DFT results

α-cristobalite SiO2(101) with 4.9 single silanols per nm², band of the antisymmetric Al-O stretch of OH bonded to Al (mixed with the bend of OH bonded to Si; one mode per cell) at the reacting site before the step Al-O-H* + Hf(NMe2)4 → Al-O-Hf(NMe2)3* + HNMe2 (earlier: AlMe3 monomer binds at O-H and loses Me as CH4, then H2O replaces the grafted group's Me with OH, releasing CH4 (twice)), 1.6 nm² cell | DFT-PBEsol (remark: such values missed their lab check in r2SCAN+rVV10) | harmonic wavenumber: 852 cm-1
tetragonal SnO2 (P42/mnm) doped with 5.7×10²⁰ cm⁻³ I (1.04% of the O sites), q = 0 dopants in a periodic supercell, undoped-host r2SCAN lattice parameters, site symmetry C_s, scalar-relativistic | LAK on r²SCAN geometries (remark: not checked against measurements; another form is close in energy, and other methods may prefer it) | shift on doping of the lowest level into which the valence band edge splits: -0.094 eV | spectral weight of the lowest level into which the valence band edge splits: 15 % | shift on doping of the second-lowest level into which the valence band edge splits: -0.049 eV | spectral weight of the second-lowest level into which the valence band edge splits: 63 % | shift on doping of the third-lowest level into which the valence band edge splits: 0.186 eV | spectral weight of the third-lowest level into which the valence band edge splits: 14 %
a single Cr adatom on Ag(100) | r²SCAN+rVV10 | distance to the nearest Ag atom (at the easiest hop's saddle): 2.65 Å | height above the clean surface's outermost atom (at the easiest hop's saddle): 2.12 Å | Bader charge (at the easiest hop's saddle): 0.41 e | magnitude of its Hirshfeld spin moment (at the easiest hop's saddle): 4.94 μB
diffusion of the pair of substitutional S and a vacancy on Si sites along the Σ5 (310)[001] symmetric tilt grain boundary in fluorite CoSi2 | DFT-r2SCAN (remark: not checked against measurements; a lower path may exist) | migration barrier (along [001]): 2.58 eV | migration barrier (along [1-30]): 3.25 eV | migration barrier in the easiest direction minus the bulk's: 0.49 eV | migration barrier in the easiest direction minus the bulk's, plus the segregation energy: -1.98 eV
CHCHCHCCHCH adsorbed on Rh(100) | r²SCAN+rVV10//rev-vdW-DF2 (remark: the same calculation in rev-vdW-DF2 missed its lab check) | formation energy (against CH4(g) and H2(g)): 5.17 eV
the aqueous cleavage of the Si-Ge bond of SiH2-Ge on an edge of a ten-atom cage cut from silicon and capped with H, as on a (100) face, with Si elsewhere (a cluster model of SiGe) by water, 3 further explicit waters, in pure water, direct path with no adduct | ωB97M-V/SMD//B3LYP-D4 (remark: this method missed its lab check; the change with temperature is unreliable; ωB97M-V's barriers for Ge and SiGe are far above those from measured etch rates) | Gibbs energy barrier at 80 °C (largest rise from the reactants or any minimum reached first): 106.6 kJ/mol | log10 of the Eyring rate per bond in s⁻¹ (80 °C, in pure water): -2.9 | Gibbs energy barrier at 160 °C (largest rise from the reactants or any minimum reached first): 120.0 kJ/mol | log10 of the Eyring rate per bond in s⁻¹ (160 °C, in pure water): -1.5
m-HfO2(-111) carrying 2.3 terminal OH/nm², 2.3 bridging OH/nm² and 2.3 H2O/nm², reaction O-H* + GaMe3 → O-GaMe2* + CH4 (first ligand exchange), cell cross-section 1.31 nm² parallel to the surface | RPBE//r²SCAN+rVV10 (remark: not checked against measurements; other bonds change too) | adsorption energy before reaction (negative if bound): 0.31 eV
amorphous 1:1:4 indium-gallium-zinc oxide, O atom (bonded to 4 Zn; 2.94 Å from the defect) at an O vacancy (charge 0; the missing O was bonded to 2 Ga and 2 Zn; nearest metals Ga at 1.5 Å, Ga at 1.6 Å, Zn at 2.5 Å, Zn at 2.8 Å and Zn at 3.3 Å) | DFT-r2SCAN (remark: such values missed their lab check; a learned potential made the glass; includes a lasting rearrangement of the glass; the sign means little, as η is near 1) | quadrupole coupling C_Q of ¹⁷O: -2.15 MHz | field-gradient asymmetry η: 0.93